Calculated properties

Formula, Symmetry, Case, Method, Bulk modulus [GPa], measured
MgMnCo2, R-3m, on the lattice of MgMnRh2, PET-OMat-S (machine-learned potential), 53, -
HgZn3S2Se2, Pmm2, -, HSE12s, 66, -
ZrPt5Ag2, I4/mmm, -, SevenNet-l3i5 (machine-learned potential), 180, -
Nb2AuAl3, R-3m, on the lattice of Nb2NiAl3, GGA-PBEsol, 230, -
SnO2, Pbca, -, SG4, 164, "SnO2 (P42/mnm): bulk modulus = 203 GPa (polycrystal, 293 K, adiabatic)"
TaFePd4, Cmmm, -, MACE-MPA-0 (machine-learned potential), 167, -
Rb4CdAs2, R-3m, on the lattice of K4CdAs2, HSE, 22, -
Hf2RePt, P4/mmm, -, PET-OMAD-S (machine-learned potential), 194, -